According to LDA, orthorhombic iron disulfide (100) (11.0 Å thin film) (remark: doubtful: it includes the strain energy of another functional's geometry) has a γ_surf of 2.33 J/m2.
According to HSE12, PtSnS (100) (Pca2_1) (12.2 Å thin film) (remark: doubtful: it includes the strain energy of another functional's geometry) has a γ_surf of 1.13 J/m2.
According to PBEsol+D3(BJ)+SOC, the (100) surface of Ti2Ga5 (P4/mbm) (9.0 Å film) (remark: doubtful: it includes the strain energy of another functional's geometry) has a γ_surf of 2.27 J/m2.
According to r²SCAN, LaNiSiN (100) (P4/nmm) (9.5 Å thin film) has a γ_surf of 1.62 J/m2.
At the r²SCAN level, KScRu2O6 (100) (Imm2) (8.4 Å thin film) shows a γ_surf of 1.23 J/m2.
At the HSEsol level, Sc4HfPd5 (110) (P4/mmm) (9.2 Å thin film) (remark: doubtful: it includes the strain energy of another functional's geometry) shows a γ_surf of 1.42 J/m2.
According to r²SCAN, Sc2NbSi2 (100) (P4/mbm) (13.7 Å thin film) has a γ_surf of 2.24 J/m2.
According to optB88-vdW, SrRh2Sn2 (100) (P4/nmm) (4.5 Å thin film) (remark: doubtful: it includes the strain energy of another functional's geometry) has a γ_surf of 0.81 J/m2.
According to r2SCAN+SOC, MgTl2SiTe4 (100) (I-42m) (8.3 Å thin film) (remark: doubtful: it includes the strain energy of another functional's geometry) has a γ_surf of 0.17 J/m2.
According to HSE12s, Ba2Ca3Ag2 (001) (C2/m) (8.8 Å thin film) (remark: doubtful: it includes the strain energy of another functional's geometry) has a γ_surf of 0.46 J/m2.
According to MACE-MPA-0 (machine-learned potential), the (110) surface of Co2ZnGe (P4/mmm) (10.0 Å film) has a γ_surf of 1.27 J/m2.
According to PBEsol, Y3PtZn3Si2 (10-10) (P-62m) (11.7 Å thin film) has a γ_surf of 1.55 J/m2.
At the SevenNet-l3i5 (machine-learned potential) level, HoNi2Ge2 (100) (I4/mmm) (4.0 Å thin film) (remark: not the ground state) shows a γ_surf of 1.12 J/m2.
According to PET-OMAD-S (machine-learned potential), the (101) surface of V5Mo4Rh (P4/mmm) (8.9 Å film) has a γ_surf of 3.12 J/m2.
At the HSE06 level, the (11-20) surface of SrMgCu2Ga2 (P-3m1) (6.4 Å film) (remark: doubtful: it includes the strain energy of another functional's geometry) shows a γ_surf of 0.97 J/m2.
At the HSE06 level, the (010) surface of Cs2BaCd2O4 (C2/m) (5.9 Å film) shows a γ_surf of 0.40 J/m2.
At the PBEsol level, the (110) surface of Hg2SSe (I-42d) (8.5 Å film) shows a γ_surf of 0.21 J/m2.
According to N12, Y6Rh5Ga (001) (Immm) (21.7 Å thin film) (remark: doubtful: it includes the strain energy of another functional's geometry) has a γ_surf of 1.36 J/m2.
At the HSE06 level, BaCuBSe3 (001) (C2/m) (21.2 Å thin film) shows a γ_surf of 0.11 J/m2.
According to mBEEF, Y2SnN (11-20) (R-3m) (5.2 Å thin film) (remark: doubtful: it includes the strain energy of another functional's geometry) has a γ_surf of 1.20 J/m2.
At the r²SCAN level, RuOsTe4 (110) (P2/m) (12.8 Å thin film) shows a γ_surf of 0.83 J/m2.
According to r²SCAN, MnCo2 (010) (Cmcm) (12.7 Å thin film) (remark: doubtful: it includes the strain energy of another functional's geometry) has a γ_surf of 1.86 J/m2.
At the r²SCAN level, Pd2GeSi (110) (P4mm) (14.5 Å thin film) shows a γ_surf of 0.74 J/m2.
According to r²SCAN, Fe2Al (110) (I4/mmm) (10.1 Å thin film) has a γ_surf of 2.04 J/m2.
At the PBEsol level, a (100)-oriented surface of europium(II) iodide (EuI2) (Pnma) (12.1 Å thin film) shows a γ_surf of 0.10 J/m2.
According to HSE06, NiCu2Sn4 (010) (C2/m) (8.2 Å thin film) (remark: doubtful: it includes the strain energy of another functional's geometry) has a γ_surf of 0.86 J/m2.
According to BEEF-vdW, La3PdSn3Ge2 (10-10) (P-62m) (19.8 Å thin film) (remark: doubtful: it includes the strain energy of another functional's geometry) has a γ_surf of 0.68 J/m2.
According to r²SCAN, the (110) surface of SrIn2I4 (C2/m) (13.3 Å film) has a γ_surf of 0.16 J/m2.
At the r²SCAN level, the (001) surface of MoRh2 (Pnma) (4.1 Å film) shows a γ_surf of 2.84 J/m2.
According to r²SCAN, Li2NbF6 (10-10) (P-31m) (12.8 Å thin film) has a γ_surf of 0.36 J/m2.
At the PET-MAD-S 1.6 (machine-learned potential) level, Mg3Ir2Cu (100) (Cmmm) (4.3 Å thin film) shows a γ_surf of 1.43 J/m2.
At the r2SCAN+SOC level, LaRu2B2 (010) (Fddd) (9.1 Å thin film) (remark: doubtful: it includes the strain energy of another functional's geometry) shows a γ_surf of 2.01 J/m2.